Simulation summary

amorphous InGaZnO4 generated with a cooling rate of 270 K/ps, O atom (bonded to 2 In and 1 Ga; to 3 In and 1 Ga without the defect; 2.34 Å from the defect) at an O vacancy holding two H (charge 0; as two H on metals; the missing O was bonded to 2 In and 1 Ga; nearest metals Ga at 1.8 Å, In at 2.3 Å, Zn at 2.8 Å, In at 2.9 Å and Zn at 3.5 Å)
functional: DFT-r2SCAN
remark: such values missed their lab check; a learned potential made the glass; includes a lasting rearrangement of the glass
¹⁷O C_Q: 5.25 MHz
EFG tensor asymmetry: 0.31

amorphous SiO2 with 4.1 OH/nm², reaction [C4H7O2]* + HfCl4 → Cl* + [C4H7O2]HfCl3 at a full inhibitor layer of butanoic acid (bound by nPrCOOH + OH* → C4H7O2* + H2O; 3.4 per nm²), 1.45 nm² cell, gas at 10 Pa
functional: transition-state theory on r²SCAN+rVV10
remark: not checked against measurements; one patch of a glass that a learned potential made; the separated products may be too high; the slab has a lower form; with estimated vibrations
Arrhenius activation energy for desorption of the gaseous product at 250 °C: 1.69 eV
log10 of the frequency factor for desorption of the gaseous product in s⁻¹ at 250 °C: 20.0
decadic logarithm of the rate constant for release of the gaseous product from the surface in s⁻¹ at 250 °C: 3.8

Ru (0001), bare, bis(cyclopentadienyl)dimethylhafnium adsorbed on a full inhibitor layer of pyridine (bound by pyridine → pyridine*; 2.5 per nm²), less one molecule per cell,, 1.57 nm² cell
functional: rev-vdW-DF2//r²SCAN+rVV10
remark: not checked against measurements
E_ads of the molecule (negative = bound): -1.33 eV